| compound | space group | system | method | result |
|---|---|---|---|---|
| LaCo3Ni2 | P6/mmm | compare: mixture | RPBE | RPBE band gap 0.00 eV |
| Ti15SrC12O6 | P-31m, No. 162 | - | r2SCAN | average volume per atom 11 Å3/atom |
| Mo6Mg5O15 | I-4m2, No. 119 | (001)-oriented surface | r2SCAN | surface energy per unit area 1.1 J/m^2 |
| CoScGe | P-62m, No. 189 | - | r2SCAN | calculated density 6.26 g/cm3; formation energy with respect to competing phases 21 meV per atom; N(EF) 0.26 per eV per atom |